NaLuGeO4 in Pnma / r2SCAN / mean Bader charge (Na): 0.88 e / mean Bader charge (Lu): 2.26 e / mean Bader charge (Ge): 2.41 e / mean Bader charge (O): -1.39 e
orthorhombic CoRuY in Imma / r2SCAN / width of hyperbolic range: 0.00 eV / mean interband ε2 from 800 to 2500 nm: 48
orthorhombic Li$_{5}$N$_{4}$Re in Pmmn / r2SCAN / bulk modulus: 76 GPa
hexagonal AsNb in P6$_{3}$/mmc / r2SCAN / quadrupole coupling size (As): 16.7 MHz / highest NQR line (As): 8.37 MHz